Calculated properties

Sb4TeSe3Br4 (space group P3m1) by r2SCAN meta-GGA (remark: doubtful: it includes the strain energy of another functional's geometry) → ΔE_mix vs. P3m1 SbTeBr and P3m1 SbSeBr 0.844 meV/atom